Simulation summary

crystal & symmetry & functional & remark & total magnetic moment per atom [μ_B/atom] \\
\hline
Ba5PdHf4O14 & P4/m & r2SCAN+rVV10 & - & 0.00 \\
Cs4BeBiAs & P2_1/m & r2SCAN+rVV10 & - & 0.00 \\
Si3C2S2 & P-4m2 & r2SCAN+rVV10 & - & 0.00 \\
SO2 & Aea2 & rev-vdW-DF2 & - & 0.00 \\
IrV2O6 & P2_1/c & r2SCAN & - & 0.11 \\
Ca3Al2Si3S12 & Ia-3d & r2SCAN & - & 0.00 \\
Na2BaTe & I4/mmm & r2SCAN+rVV10 & the magnetic order is undecided & 0.07 \\
InO(NO3) & R-3 & r2SCAN+rVV10 & - & 0.00 \\